First-principles data

DFT-PBE predicts that a (110) film of PtCdPb (thickness ≈ 9 Å, Hg substituted for the outermost Cd) has a work function of 4.3 eV.
DFT-PBE predicts that lead replacing antimony (PbSb) (site 2 of 2) in a sheet of GeSb2SeTe3 (+1% in-plane biaxial strain, 1 in 8 substituted) (remark: doubtful) has a work function of 4.7 eV.
BLYP gives the (100) surface of IrO2 in P42/mnm (4.5 Å film) a work function of 5.7 eV.
DFT-PBEsol gives the Hf2Au (001) surface in I4/mmm, #139 (film thickness 5.8 Å) a work function of 4.0 eV.
DFT-PBEsol gives the ordered Sn0.5Ge0.5 (0001) surface in R-3m, #166 (hydrogen-terminated film, 14.1 Å thick) a work function of 4.5 eV.
DFT-PBE gives the (11-20) surface of Si2CGe in R3m (7.1 Å film) a work function of 4.7 eV.
DFT-PBE predicts that the VPtSi (110) surface in F-43m, #216 (film thickness 8.2 Å) has a work function of 4.5 eV.
DFT-HSE06 gives a sheet of C (remark: doubtful) a work function of 4.3 eV.